| Formula | Symmetry | Theory | Tl 6s electron count per atom (filled states) | E_F-referenced center of mass of the occupied Tl 6s partial DOS [eV] | Tl 6p electron count per atom (filled states) | E_F-referenced center of mass of the occupied Tl 6p partial DOS [eV] | Mn 3d electron count per atom (filled states) | E_F-referenced center of mass of the occupied Mn 3d partial DOS [eV] |
|---|---|---|---|---|---|---|---|---|
| TlAcMn2O6 | Imm2 | r²SCAN+U | 1.0 | -5.82 | 0.7 | -4.30 | 4.9 | -4.39 |